Within PBEsol ΔSCF on r2SCAN+rVV10 geometries, a Cl atom (bonded to 3 Cu of the surface; one of 3 alike) of reacted BiCl3 (split into Bi (on Cu) and 3 × Cl (on Cu)) on bare Cu(111) (coverage 1.14 per nm²) (remark: not checked against measurements; other products may be lower) is found to have a Cl 2p3/2 binding energy shift relative to Cl bonded to Bi in gas-phase BiCl3 (work function of the adsorbate-free surface added) of -2.10 eV.

A Cl atom (bonded to Al, and to 2 Hf of the surface; Cl-Al 2.39 Å, Cl-surface Hf 2.53 to 2.80 Å) of intact adsorbed AlCl3 on bare, unpassivated (001) surface of the monoclinic polymorph of HfO2 (coverage 0.95 × 10¹⁴ cm⁻²) was studied in PBEsol ΔSCF on r2SCAN+rVV10 geometries (remark: not checked against measurements; the surface is metastable, as it has a lower form; at best metastable, as a reacted form is lower), where its chemical shift ΔEb of the chlorine 2p3/2 binding energy relative to chlorine bonded to aluminum in AlCl3 vapour equals -1.65 eV.

A Cl atom (bonded to Al of the surface) of reacted BCl3 (split into BCl2 (on Al and O) and Cl (on Al)) on bare a-Al2O3 surface (coverage 0.90 × 10¹⁴ cm⁻²) was studied in PBEsol ΔSCF on r2SCAN+rVV10 geometries (remark: not checked against measurements; one small patch, and a learned potential made the glass; other products may be lower), where its chemical shift ΔEb of the chlorine 2p3/2 binding energy relative to chlorine bonded to boron in BCl3 vapour equals -2.53 eV.

A Cl atom (in Cl3Si; bonded to Si, and to Al of the surface; Cl-Si 2.14 Å, Cl-surface Al 2.42 Å) of the adsorbed product of the step Si2Cl6 → SiCl3* + SiCl3* (SiCl3 = trichlorosilyl) on bare AlN(10-10) (coverage 1.08 per nm²) was studied in r2SCAN ΔSCF on r2SCAN+rVV10 geometries (remark: not checked against measurements; the product may have lower forms), where its chemical shift ΔEb of the chlorine 2p3/2 binding energy relative to chlorine bonded to silicon in Si2Cl6 vapour equals -0.68 eV, its Cl 2p3/2 binding-energy shift excluding final-state relaxation, relative to Cl bound to Si in gaseous Si2Cl6 equals 0.68 eV and its Cl 2p3/2 core-level shift minus its initial-state part, relative to Cl bonded to Si in gas-phase Si2Cl6 equals -1.36 eV.

A Cl atom (bonded to Ta; Cl-Ta 2.28 Å; one of 2 alike) of intact adsorbed TaCl5 on Ir(111), with a quarter layer of O in fcc hollows (2×2) (coverage 0.98 per nm²) was studied in RPBE ΔSCF on r2SCAN+rVV10 geometries (remark: not checked against measurements; at best metastable, as a reacted form is lower; a bond of the surface opens), where its ΔEB(Cl 2p3/2) + Φ(adsorbate-free surface), relative to the average over 5 Cl bonded to Ta in gaseous TaCl5 equals -2.12 eV.